Computed values

NaMn₂AsO [P4mm]; r2SCAN; maximum atomic magnetic moment μ_max 3.70 μB; spontaneous magnetization 0.00 T; absolute value of the spin polarization at EF 0.0 %; energy gain of the FM state over the most stable alternative spin configuration -403.4 meV per magnetic atom
KV₃O₆ [P1]; r²SCAN+U (remark: the magnetic order is undecided); maximum atomic magnetic moment μ_max 1.35 μB; spontaneous magnetization 0.33 T; energy gain of the FM state over the most stable alternative spin configuration 0.0 meV per magnetic atom
rutile vanadium(IV) oxide [P4₂/mnm]; r2SCAN; maximum atomic magnetic moment μ_max 0.89 μB; spontaneous magnetization 0.40 T; absolute value of the spin polarization at EF 100 %; energy gain of the FM state over the most stable alternative spin configuration 20 meV per magnetic atom
Ti₄MnBeSi₂ [I4/mcm]; r2SCAN; maximum atomic magnetic moment μ_max 2.53 μB; spontaneous magnetization 0.00 T; absolute value of the spin polarization at EF 0.0 %; energy gain of the FM state over the most stable alternative spin configuration -7 meV per magnetic atom
VCo₂Pt₂ [I4/mmm]; r2SCAN (remark: the magnetic order is undecided); maximum atomic magnetic moment μ_max 2.06 μB; spontaneous magnetization 0.00 T; absolute value of the spin polarization at EF 0.0 %; energy gain of the FM state over the most stable alternative spin configuration -1.6 meV per magnetic atom
CuMnGaO4 [C2/c]; r2SCAN; maximum atomic magnetic moment μ_max 3.23 μB; spontaneous magnetization 0.00 T; energy gain of the FM state over the most stable alternative spin configuration -2 meV per magnetic atom
Li3NiFeO5 [C2]; r2SCAN (remark: the magnetic order is undecided); maximum atomic magnetic moment μ_max 3.76 μB; spontaneous magnetization 0.00 T; energy gain of the FM state over the most stable alternative spin configuration -10 meV per magnetic atom
Mn₂Ir [Cmcm]; r2SCAN; maximum atomic magnetic moment μ_max 3.68 μB; spontaneous magnetization 0.00 T; absolute value of the spin polarization at EF 0.0 %; energy gain of the FM state over the most stable alternative spin configuration -404 meV per magnetic atom